Calculated properties

PET-OMat-S (machine-learned potential) gives zinc-blende aluminum nitride (+3% isotropic strain within the (001) plane) a strain energy of 16.43 meV per atom and an average in-plane stress (σ_xx + σ_yy)/2 (tensile > 0) of 7.884 GPa. HSE06 gives BeCuAgGeSe4 in I-4 an electron band mass of 0.14 m_e.